DFT results

Li₂B₄O₇ (lithium tetraborate) [I4₁cd] by B3LYP (remark: of the electrons alone, at long wavelengths) => optical refractive index 1.54, birefringence δ 0.0503 [experiment: refractive index 1.6325 (single crystal, at 365.015 nm, in the basal plane, 298 K), size of the birefringence 0.055 (at 1014 nm)]